Simulation summary

1. SnCuNi2 in Fm-3m: GGA-PBEsol density of states within about 0.2 eV of the Fermi level 0.552 states/eV per atom, mean Fermi velocity 6.091 10⁵ m/s
2. CuPdCo in P3m1: LDA density of states within about 0.2 eV of the Fermi level 1.086 states/eV per atom, mean Fermi velocity 3.045 10⁵ m/s, spin polarisation near the Fermi level -65.83 %, largest spin moment on one atom 1.753 μB
3. Cu7Ir in P4/mmm, +0.75% [110] uniaxial strain: GGA-PBEsol density of states within about 0.2 eV of the Fermi level 0.475 states/eV per atom, energy relative to the unstrained cell 0.343 meV/atom, uniaxial stress, positive in tension 1.156 GPa
4. fluorite-type CuAl2: GGA-PBE density of states within about 0.2 eV of the Fermi level 0.285 states/eV per atom, mean Fermi velocity 11.41 10⁵ m/s
5. WNb2TaC4 in R3m: LAK density of states within about 0.2 eV of the Fermi level 0.334 states/eV per atom
6. VTiO4 in I-4m2, (001) plane strained biaxially by +2.4%: GGA-PBE density of states within about 0.2 eV of the Fermi level 0.574 states/eV per atom, spin polarisation near the Fermi level 94.64 %, largest spin moment on one atom 0.968 μB, energy relative to the unstrained cell 10.78 meV/atom, mean in-plane stress, positive in tension 6.593 GPa
7. MnTaB2 in Amm2, (010) plane strained biaxially by +1.5%: vdW-DF-C09 density of states within about 0.2 eV of the Fermi level 0.555 states/eV per atom, mean Fermi velocity 3.010 10⁵ m/s, spin polarisation near the Fermi level 35.66 %, largest spin moment on one atom 1.692 μB
8. TaC in R3m: optB88-vdW density of states within about 0.2 eV of the Fermi level 0.356 states/eV per atom, mean Fermi velocity 3.127 10⁵ m/s
9. Ta2NbW3 in Cmmm, +2% biaxial strain in the (001) plane, other dimensions held: GGA-PBE density of states within about 0.2 eV of the Fermi level 0.766 states/eV per atom
10. ZrHfN2 in P4/mmm, (001) plane strained biaxially by +1.6%: LAK density of states within about 0.2 eV of the Fermi level 0.307 states/eV per atom, mean Fermi velocity 10.20 10⁵ m/s
11. Al6Cu3Pt in Pm, +1% [001] uniaxial strain: GGA-PBEsol density of states within about 0.2 eV of the Fermi level 0.271 states/eV per atom, energy relative to the unstrained cell 0.604 meV/atom, uniaxial stress, positive in tension 1.437 GPa
12. VMo3P4 in Pmm2, +2% uniaxial strain along [001]: GGA-PBE density of states within about 0.2 eV of the Fermi level 0.574 states/eV per atom, energy relative to the unstrained cell 4.279 meV/atom, uniaxial stress, positive in tension 4.755 GPa
13. PtPdSi2 in Pmn21: r²SCAN density of states within about 0.2 eV of the Fermi level 0.242 states/eV per atom
14. Si4GeC3 in P-43m, -0.5% uniaxial strain along [111]: GGA-PBEsol (remark: doubtful) density of states within about 0.2 eV of the Fermi level 0.116 states/eV per atom
15. Ta2Nb2MoC5 in R-3m, +3% biaxial strain in the (0001) plane, other dimensions held: r²SCAN density of states within about 0.2 eV of the Fermi level 0.435 states/eV per atom
16. VWS3Se in P3m1, +2% [11-20] uniaxial strain: LDA density of states within about 0.2 eV of the Fermi level 0.360 states/eV per atom, spin polarisation near the Fermi level -23.47 %, largest spin moment on one atom 0.684 μB
17. NbCr2N3 in Immm: vdW-DF-cx density of states within about 0.2 eV of the Fermi level 0.330 states/eV per atom, spin polarisation near the Fermi level -17.30 %, largest spin moment on one atom 2.334 μB
18. Ta3Se4S2, two-dimensional structure, with the lattice vectors of Pt3Se4S2: SCAN density of states within about 0.2 eV of the Fermi level 0.394 states/eV per atom
19. SnRh2V in I4/mmm, (001) plane strained biaxially by +1%: LDA density of states within about 0.2 eV of the Fermi level 1.032 states/eV per atom, mean Fermi velocity 2.065 10⁵ m/s, spin polarisation near the Fermi level 60.53 %, largest spin moment on one atom 1.111 μB
20. NiCoRuGe6 in P3m1, with the lattice vectors of RuCoNiSi6: SCAN density of states within about 0.2 eV of the Fermi level 0.325 states/eV per atom
21. AlPtRhFe in Pmmm, +2% [010] uniaxial strain: GGA-PBEsol density of states within about 0.2 eV of the Fermi level 0.817 states/eV per atom, mean Fermi velocity 2.818 10⁵ m/s, spin polarisation near the Fermi level -74.33 %, largest spin moment on one atom 2.998 μB, energy relative to the unstrained cell 2.758 meV/atom, uniaxial stress, positive in tension 3.514 GPa
22. AlB2-type NbB2: GGA-PBEsol density of states within about 0.2 eV of the Fermi level 0.338 states/eV per atom, mean Fermi velocity 8.254 10⁵ m/s
23. Pt2Co3Mn3 in P4mm, (001) plane strained biaxially by +2%: r²SCAN (remark: not the ground state) density of states within about 0.2 eV of the Fermi level 0.551 states/eV per atom, spin polarisation near the Fermi level -42.90 %, largest spin moment on one atom 3.881 μB, mean in-plane stress, positive in tension 2.041 GPa
24. Al2SbI in P-6m2, with the lattice vectors of Ga2SbI: LDA density of states within about 0.2 eV of the Fermi level 0.480 states/eV per atom
25. Au5V4 in I4/mmm: rVV10 density of states within about 0.2 eV of the Fermi level 0.786 states/eV per atom
26. Ru2RhNi in P2/m, at 5 GPa: LDA density of states within about 0.2 eV of the Fermi level 1.258 states/eV per atom, mean Fermi velocity 3.730 10⁵ m/s
27. Al2ScP3 in P-6m2: GGA-PBE density of states within about 0.2 eV of the Fermi level 0.186 states/eV per atom
28. Au2Ga2S3Se in Pm: GGA-PBE density of states within about 0.2 eV of the Fermi level 0.261 states/eV per atom
29. Ag2ScAu in Fm-3m, with the lattice vectors of AuScZn2: GGA-PBEsol density of states within about 0.2 eV of the Fermi level 0.570 states/eV per atom, mean Fermi velocity 5.843 10⁵ m/s
30. Cd3PAs in Cmme: GGA-PBEsol density of states within about 0.2 eV of the Fermi level 0.178 states/eV per atom
31. B2 MoW, -4.5% [111] uniaxial strain: GGA-PBE density of states within about 0.2 eV of the Fermi level 0.522 states/eV per atom, energy relative to the unstrained cell 39.13 meV/atom, uniaxial stress, positive in tension -18.18 GPa
32. GaTaCGe in P3m1, +2% biaxial strain in the (0001) plane, other dimensions held: GGA-PBE density of states within about 0.2 eV of the Fermi level 0.445 states/eV per atom, energy relative to the unstrained cell 9.240 meV/atom, mean in-plane stress, positive in tension 4.328 GPa